transition-state theory on PBEsol predicts that an isolated Co adatom at a close-packed step edge of Pd(100) (remark: the same calculation in r2SCAN+rVV10 missed its lab check on barriers) has a rate constant k(25 °C) per path for hops along the step's lower edge of 1.9 s⁻¹, a rate constant k(100 °C) per path for hops along the step's lower edge of 620 s⁻¹, a rate constant k(250 °C) per path for hops along the step's lower edge of 440000 s⁻¹ and a rate constant k(400 °C) per path for hops along the step's lower edge of 1.7e+07 s⁻¹.